At the r2SCAN, with a core hole level, La$_{3}$RuIr$_{2}$Sn$_{3}$ intermetallic (P$\bar{6}$2m, hexagonal) (element: Ir) shows a mean Ir 4f7/2 BE (with core hole) of 59.32 eV and a largest Ir 4f7/2 core-level shift between any two sites of 0.00 eV.